DFT results

[LDA] arsenic(III) selenide (C2/m), sheet, number of layers: 1: m_h* (harmonic average over directions) = 0.690 m_0